Simulation summary

Within r²SCAN, Mg6ZnGa (I4/mmm, #139) is found to have an elastic constant (C11) of 65.9 GPa, an elastic constant (C12) of 22.8 GPa, an elastic constant (C13) of 44.2 GPa, an elastic constant (C33) of 53.9 GPa, an elastic constant (C44) of 28.7 GPa and an elastic constant (C66) of 28.7 GPa.
Within r²SCAN, Mg3CuAu2 (Cmmm, #65) is found to have an elastic constant (C11) of 151 GPa, an elastic constant (C12) of 31.9 GPa, an elastic constant (C13) of 80.9 GPa, an elastic constant (C22) of 148 GPa, an elastic constant (C23) of 74.2 GPa and an elastic constant (C33) of 106 GPa.
Within r²SCAN, Hf3Zr2Pt2 (C2/m) is found to have an elastic constant (C44) of 36.6 GPa, an elastic constant (C55) of 39.9 GPa, an elastic constant (C66) of 42.1 GPa, an elastic constant (C15) of 2.1 GPa, an elastic constant (C25) of -0.4 GPa and an elastic constant (C35) of 3.0 GPa.
Within r²SCAN, 2-MnP4 is found to have an elastic constant (C45) of 8.6 GPa, an elastic constant (C46) of -14.9 GPa and an elastic constant (C56) of -27.9 GPa.
Within r2SCAN+rVV10, ScZr2Te4 (C2/m, #12) is found to have an elastic constant (C44) of 42.6 GPa, an elastic constant (C55) of 34.6 GPa, an elastic constant (C66) of 35.8 GPa, an elastic constant (C15) of -11.7 GPa, an elastic constant (C25) of 7.2 GPa and an elastic constant (C35) of 11.1 GPa.
Within r²SCAN, anticotunnite Li2O is found to have an elastic constant (C11) of 203 GPa, an elastic constant (C12) of 25.5 GPa, an elastic constant (C13) of 45.1 GPa, an elastic constant (C22) of 171 GPa, an elastic constant (C23) of 29.6 GPa and an elastic constant (C33) of 153 GPa.
Within r2SCAN+rVV10, C12H8FeN10 (C2/m, #12) is found to have an elastic constant (C44) of 1.1 GPa, an elastic constant (C55) of 9.0 GPa, an elastic constant (C66) of 0.7 GPa, an elastic constant (C15) of 0.2 GPa, an elastic constant (C25) of 5.9 GPa and an elastic constant (C35) of 5.1 GPa.
YScRuPt (P4mm, #99) was studied in r²SCAN, where its elastic constant (C11) equals 236 GPa, its elastic constant (C12) equals 82.1 GPa, its elastic constant (C13) equals 90.2 GPa, its elastic constant (C33) equals 229 GPa, its elastic constant (C44) equals 49.9 GPa and its elastic constant (C66) equals 55.8 GPa.
ScCo2Zn (Cmcm, #63) was studied in r²SCAN, where its elastic constant (C11) equals 216 GPa, its elastic constant (C12) equals 60.0 GPa, its elastic constant (C13) equals 65.5 GPa, its elastic constant (C22) equals 159 GPa, its elastic constant (C23) equals 75.7 GPa and its elastic constant (C33) equals 246 GPa.
Within r2SCAN+rVV10, ReO2F3 (P21/c) is found to have an elastic constant (C11) of 33.3 GPa, an elastic constant (C12) of 8.1 GPa, an elastic constant (C13) of 14.6 GPa, an elastic constant (C22) of 44.7 GPa, an elastic constant (C23) of 12.9 GPa and an elastic constant (C33) of 33.3 GPa.
NbIr2 (I41/amd) was studied in r²SCAN, where its elastic constant (C11) equals 487 GPa, its elastic constant (C12) equals 239 GPa, its elastic constant (C13) equals 212 GPa, its elastic constant (C33) equals 483 GPa, its elastic constant (C44) equals 144 GPa and its elastic constant (C66) equals 190 GPa.
Sc2V2O7 (P-1, #2) was studied in r2SCAN+U, where its elastic constant (C11) equals 218 GPa, its elastic constant (C12) equals 126 GPa, its elastic constant (C13) equals 112 GPa, its elastic constant (C22) equals 241 GPa, its elastic constant (C23) equals 116 GPa and its elastic constant (C33) equals 225 GPa.